Calculated properties

## C26H32N2O13 (space group C2)
r2SCAN+rVV10 results
calculated least direct gap: 3.71 eV

## Ba2RhPt3Sb4 (space group P-4m2)
DFT (r2SCAN) results
reflectance (450 nm): 37 %
reflectance (550 nm): 45 %
reflectance (633 nm): 46 %
reflectance (650 nm): 48 %